Calculated properties

Calculations on BN in No. 42 (under biaxial strain of +1% in the (010) plane, other dimensions fixed) with rev-vdW-DF2 yield a mean NN distance of 1.465 Å, a shortest N–neighbor distance in the first coordination shell of 1.465 Å and a maximum first-shell bond length around nitrogen of 1.465 Å.
Calculations on BeCdSSe in No. 156 (under biaxial strain of -2.25% in the (0001) plane, other dimensions fixed) with GGA-PBEsol yield a mean NN distance of 2.256 Å, a shortest Se–neighbor distance in the first coordination shell of 2.175 Å and a maximum first-shell bond length around selenium of 2.175 Å.
With GGA-PBEsol, we obtain for ordered In₀.₅Sc₀.₅N in No. 160 (at the lattice parameters of InAlN₂) a mean NN distance of 2.011 Å and an average nearest-neighbor distance at the 4-coordinate Sc site of 2.001 Å.
Calculations on CaMgSi₂O₆ in No. 148 (at the lattice parameters of CaMgC₂O₆) with GGA-PBEsol yield a mean NN distance of 1.829 Å and an average nearest-neighbor distance at the 3-coordinate Si site of 1.751 Å.
Calculations on L12 ScAl₃ in No. 221 (at the lattice parameters of ScGa₃) with GGA-PBEsol yield a mean NN distance of 2.864 Å and an average nearest-neighbor distance at the 12-coordinate Al site of 2.864 Å.
With GGA-PBEsol, we obtain for MgO (+2.25% shear deformation between [001] and [110]) a mean NN distance of 2.108 Å, a shortest Mg–neighbor distance in the first coordination shell of 2.108 Å and a maximum first-shell bond length around magnesium of 2.108 Å.
With GGA-PBEsol, we obtain for Pd₂Cd₃ in No. 164 (at the lattice parameters of Pd₂In₃) a mean NN distance of 2.746 Å and an average distance from the Cd site to the atoms in its nearest-neighbour shell of 2.951 Å.
Calculations on Nb₂B in No. 164 (at the lattice parameters of Nb₂C) with GGA-PBEsol yield a mean NN distance of 2.222 Å and an average nearest-neighbor distance at the 6-coordinate B site of 2.222 Å.
Calculations on BeZnSeTe in P3m1 (+1.5% biaxial strain in the (0001) plane, other dimensions held) with GGA-PBEsol yield a mean NN distance of 2.352 Å, a shortest Be–neighbor distance in the first coordination shell of 2.236 Å and a maximum first-shell bond length around beryllium of 2.465 Å.
Calculations on hexagonal diamond Si (ε = +1.5% along [112̄0], all other strain components zero) with r2SCAN meta-GGA yield a mean NN distance of 2.357 Å, a shortest Si–neighbor distance in the first coordination shell of 2.357 Å and a maximum first-shell bond length around silicon of 2.375 Å.
Calculations on 3R-CuAlO₂ (ε = +1.5% along [112̄0], all other strain components zero) with GGA-PBEsol yield a mean NN distance of 1.871 Å, a shortest Al–neighbor distance in the first coordination shell of 1.907 Å and a maximum first-shell bond length around aluminum of 1.922 Å.
Calculations on SrB₂SnO₆ in No. 148 (at the lattice parameters of CaB₂SnO₆) with GGA-PBEsol yield a mean NN distance of 1.541 Å and an average nearest-neighbor distance at the 6-coordinate Sr site of 2.424 Å.
With GGA-PBEsol, we obtain for ordered In₀.₂₅Sc₀.₂₅Al₀.₅N in No. 166 (at the lattice parameters of YScAl₂N₄) a mean NN distance of 2.155 Å and an average nearest-neighbor distance at the 6-coordinate In site of 2.306 Å.
With GGA-PBEsol, we obtain for HfB₂ in No. 191 (at the lattice parameters of AlB₂) a mean NN distance of 1.946 Å and an average nearest-neighbor distance at the 12-coordinate Hf site of 2.377 Å.
Calculations on fluorite-type AuGa₂ (at the lattice parameters of AuAl₂) with GGA-PBEsol yield a mean NN distance of 2.599 Å and an average nearest-neighbor distance at the 4-coordinate Ga site of 2.599 Å.
With GGA-PBEsol, we obtain for antifluorite Mg₂Ge (at the lattice parameters of Mg₂Si) a mean NN distance of 2.738 Å and an average nearest-neighbor distance at the 8-coordinate Ge site of 2.738 Å.
Calculations on HfNbN in No. 129 (at the lattice parameters of TaNbN) with GGA-PBEsol yield a mean NN distance of 2.203 Å and an average nearest-neighbor distance at the 5-coordinate Hf site of 2.208 Å.
Calculations on W (under biaxial strain of +2% in the (111) plane, other dimensions fixed) with GGA-PBEsol yield a mean NN distance of 2.732 Å, a shortest W–neighbor distance in the first coordination shell of 2.732 Å and a maximum first-shell bond length around tungsten of 2.780 Å.
Calculations on tetragonal Pt₂Si (ε = +2.25% along [100], all other strain components zero) with GGA-PBEsol yield a mean NN distance of 2.468 Å, a shortest Pt–neighbor distance in the first coordination shell of 2.468 Å and a maximum first-shell bond length around platinum of 2.987 Å.
With GGA-PBEsol, we obtain for AlAs (at the lattice parameters of AlP) a mean NN distance of 2.367 Å and an average nearest-neighbor distance at the 4-coordinate As site of 2.367 Å.
With GGA-PBEsol, we obtain for ordered PtTe₀.₇₅S₀.₂₅ in No. 121 a mean NN distance of 2.466 Å, a cell length a of 5.363 Å, a mean nearest-neighbour (NN) distance of sulfur for a coordination number of 4 of 2.409 Å and a mean nearest-neighbour (NN) distance of tellurium for a coordination number of 4 of 2.565 Å.
With GGA-PBEsol, we obtain for MoH2 in I4/mmm (on the lattice of TiH2) a mean NN distance of 1.895 Å and an average nearest-neighbor distance at the 8-coordinate Mo site of 1.895 Å.
Calculations on HgGa2Se4 in I-4 (on the lattice of HgGa2S4) with GGA-PBEsol yield a mean NN distance of 2.401 Å and an average nearest-neighbor distance at the 3-coordinate Se site of 2.446 Å.
With GGA-PBEsol, we obtain for TiSi₂C₃ in No. 119 (under biaxial strain of +3% in the (001) plane, other dimensions fixed) a mean NN distance of 1.954 Å, a shortest Si–neighbor distance in the first coordination shell of 1.930 Å and a maximum first-shell bond length around silicon of 1.954 Å.